| Crystal | Space group | System | Method | Result |
|---|---|---|---|---|
| Sc4S3 | Cmmm | under biaxial strain of -3% in the (001) plane | GGA-PBEsol | DOS within ~0.2 eV of EF 0.440 states/eV per atom; strain energy 20.52 meV per atom; average in-plane stress (tensile positive) -6.004 GPa |
| CaRuCuSi2 | I-4m2 | under biaxial strain of -1.5% in the (001) plane | WC+SOC | DOS within ~0.2 eV of EF 0.545 states/eV per atom |
| Sc4Pt3Zn | P4/mmm | +0.8% biaxial strain in the (001) plane | SG4 | DOS within ~0.2 eV of EF 0.553 states/eV per atom; average in-plane stress (tensile positive) 1.440 GPa |
| SrAlO3 | Pm-3m | - | r2SCAN+SOC | DOS within ~0.2 eV of EF 0.737 states/eV per atom |